Calculated properties

r2SCAN meta-GGA gives a Zn atom (bonded to 4 O; 3.96 Å from the defect) at an O vacancy holding one H (charge -1; as H on metal; the missing O was bonded to 1 Ga and 2 Zn; nearest metals Zn at 1.6 Å, Ga at 1.7 Å, Zn at 2.1 Å, Zn at 2.8 Å and Zn at 3.7 Å) in InGaZnO$_4$ (amorphous, low density, 5.24 g/cm³) (remark: such values missed their lab check; a learned potential made the glass; it may ionize in a larger cell; metals trap two of the electrons, and in HSE06 such forms are almost never as stable as charge +1) a zinc-67 quadrupolar coupling C_Q of 21.7 MHz and an electric-field-gradient (EFG) asymmetry η of 0.27.